crystal; space group; system; functional; result
SnSi7; P-4m2; on the lattice of GeSi7; GFN1-xTB (tight binding); incompressibility 100 GPa
InScPI; P4mm; at 4.5 GPa; rev-vdW-DF2; atomic volume 22.9 Å³ per atom
YSc3InN5; Cm; +2% biaxial strain in the (010) plane; PBEsol; "harmonic mean of the directional hole effective masses 0.555 m₀; strain energy 11.82 meV/atom; mean biaxial stress (tension positive) 7.787 GPa"
Ti₂NbWCo₈; Pmm2, #25; under biaxial strain of +1% in the (010) plane; PBEsol; atomic volume 12.0 Å³ per atom